Calculated properties

formula  symmetry  functional  GH [GPa]  polycrystalline Young's modulus (Hill) [GPa]  elastic stiffness c11 [GPa]  elastic stiffness c12 [GPa]  elastic stiffness c13 [GPa]
SSeSi  P3m1, #156  optB88-vdW  27.62  68.38  167.0  41.53  10.81